DFT results

formula	symmetry	method	remark	heat of formation [eV/atom]	experiment
Pt2Pd2GeSi3	Pm	GGA-PBEsol	-	-0.64	-
NbZr3O8	R-3m	DFT-LDA	doubtful: it includes the strain energy of another functional's geometry	-3.74	-
MgZnSn2H6	Amm2	rev-vdW-DF2	-	0.27	-
PbTiO2Se	P4/mmm	vdW-DF-cx	-	-1.80	-
GaAl2P2Sb	P3m1	MACE-MPA-0 (machine-learned potential)	-	-0.35	-
Er2V4Al3C3	Cmcm	GGA-PBE	-	-0.54	-
Ta4WN5	P-6m2	GGA-PBEsol	-	-1.14	-
AuCu2In3	P-3m1	GGA-PBE	-	0.01	-
SeVO4F	C2/c	PBE+U	-	-1.86	-
TaNb2Ru3	P4/mmm	SevenNet-0 (machine-learned potential)	-	-0.25	-
Ge3Si	P3m1	GGA-PBEsol	-	0.02	-
MgO	F-43m	GGA-PBEsol	-	-2.67	MgO (Fm-3m): formation enthalpy -601.6 kJ/mol